Simulation summary

Hf<sub>4</sub>ZrTi<sub>3</sub>S<sub>16</sub> (hafnium zirconium titanium sulfide) (P-3m1, No. 164) was studied in rev-vdW-DF2 (remark: doubtful: it includes the strain energy of another functional's geometry), where its energy of mixing from HfZrS4 and HfTiS4 in the P-3m1 structure equals 1.769 meV/atom.
Within B3LYP, Hf4Zr3TiS16 (P-3m1) (remark: doubtful: it includes the strain energy of another functional's geometry) is found to have an energy of mixing from HfZrS4 and HfTiS4 in the P-3m1 structure of 1.916 meV/atom.